First-principles data

r2SCAN run on Ba4AsS2 (space group Cmcm) finished: shear modulus = 18 GPa, modulus of elasticity in tension = 45 GPa
r2SCAN run on SrAlSiN3 (space group P21) finished: shear modulus = 102 GPa, modulus of elasticity in tension = 255 GPa
r2SCAN run on MgGeAs2 (space group I-42d) finished: shear modulus = 29 GPa, modulus of elasticity in tension = 76 GPa
r2SCAN run on Na4OBr2 (space group I4/mmm) finished: shear modulus = 17 GPa, modulus of elasticity in tension = 43 GPa
r2SCAN run on magnesium nickel silicide MgNi3Si2 (space group P63/mmc) finished: shear modulus = 73 GPa, modulus of elasticity in tension = 186 GPa
r2SCAN run on RbBS2 (space group R-3c) finished: shear modulus = 6 GPa, modulus of elasticity in tension = 15 GPa
r2SCAN run on MnP-type IrSi (space group Pnma) finished: shear modulus = 95 GPa, modulus of elasticity in tension = 251 GPa
r2SCAN run on TiTaSb (space group I4/mmm) finished: shear modulus = 44 GPa, modulus of elasticity in tension = 117 GPa
r2SCAN+rVV10 run on AcAgBi2 intermetallic (space group P4/nmm) finished: shear modulus = 25 GPa, modulus of elasticity in tension = 65 GPa
r2SCAN run on barium aluminum oxide Ba3AlO (space group Pm-3m) finished: shear modulus = 17 GPa, modulus of elasticity in tension = 43 GPa
r2SCAN run on LaAu intermetallic (space group Pnma) finished: shear modulus = 18 GPa, modulus of elasticity in tension = 51 GPa
r2SCAN run on calcium cadmium phosphide CaCd2P2 (space group P-3m1) finished: shear modulus = 38 GPa, modulus of elasticity in tension = 95 GPa
r2SCAN+rVV10 run on Y2TeS2 (space group Immm) finished: shear modulus = 25 GPa, modulus of elasticity in tension = 65 GPa
r2SCAN run on Ti3V2Mn3 intermetallic (space group Immm) finished: shear modulus = 71 GPa, modulus of elasticity in tension = 173 GPa
r2SCAN+U run on KV3O7 (space group C2/m) finished: shear modulus = 41 GPa, modulus of elasticity in tension = 103 GPa
r2SCAN run on Er6MnBi2 intermetallic (space group P-62m) finished: shear modulus = 34 GPa, modulus of elasticity in tension = 85 GPa
r2SCAN run on MgRh8Sn2 intermetallic (space group Immm) finished: shear modulus = 61 GPa, modulus of elasticity in tension = 166 GPa
r2SCAN run on NbFe intermetallic (space group R-3m) finished: shear modulus = 84 GPa, modulus of elasticity in tension = 217 GPa
r2SCAN run on Fe6Si2B (space group P-62m) finished: shear modulus = 105 GPa, modulus of elasticity in tension = 270 GPa
r2SCAN run on Zn4Si2O7(OH)2 (space group Cm) finished: shear modulus = 27 GPa, modulus of elasticity in tension = 72 GPa
r2SCAN run on Li2CdGeSe4 (space group I-4) finished: shear modulus = 15 GPa, modulus of elasticity in tension = 39 GPa
r2SCAN run on half-Heusler ZrNiSn finished: shear modulus = 81 GPa, modulus of elasticity in tension = 202 GPa; vs measured: shear modulus = 85 GPa (half-Heusler, isotropic polycrystal, printed as c44, RUS), Young's modulus = 214 GPa (half-Heusler, polycrystal, RUS)
r2SCAN run on magnesium manganese germanide MgMnGe (space group P-62m) finished: shear modulus = 39 GPa, modulus of elasticity in tension = 97 GPa
r2SCAN run on FeAl (space group P4/mmm) finished: shear modulus = 57 GPa, modulus of elasticity in tension = 146 GPa; vs measured: FeAl (Pm-3m): Young's modulus = 260 GPa
PBEsol run on zirconium ruthenium phosphide Zr5Ru19P12 (space group P-62m) finished: shear modulus = 99 GPa, modulus of elasticity in tension = 264 GPa
r2SCAN run on tantalum cobalt boride TaCo2B (space group Pnma) finished: shear modulus = 135 GPa, modulus of elasticity in tension = 350 GPa
r2SCAN run on Rh7Pt2 intermetallic (space group P-31m) finished: shear modulus = 144.2 GPa, modulus of elasticity in tension = 369 GPa
r2SCAN run on holmium scandium oxide Ho3ScO6 (space group R-3) finished: shear modulus = 71 GPa, modulus of elasticity in tension = 186 GPa
r2SCAN run on Sr2ZnInSn2 intermetallic (space group P63/mmc) finished: shear modulus = 21.5 GPa, modulus of elasticity in tension = 54.2 GPa
r2SCAN run on CuSeO3 (space group P-1) finished: shear modulus = 18 GPa, modulus of elasticity in tension = 43 GPa
r2SCAN run on BeAlSiO4(OH) (space group P21/c) finished: shear modulus = 101 GPa, modulus of elasticity in tension = 249 GPa
r2SCAN run on ScTi4N5 (space group Immm) finished: shear modulus = 195 GPa, modulus of elasticity in tension = 473 GPa